Mg2Zn2S3Te in Amm2, -1.2% strain applied along the [010] axis by PBE0+SOC → calculated direct gap Eg,dir 2.594 eV, ΔE vs. the undeformed cell 0.732 meV per atom, tension-positive uniaxial stress -0.832 GPa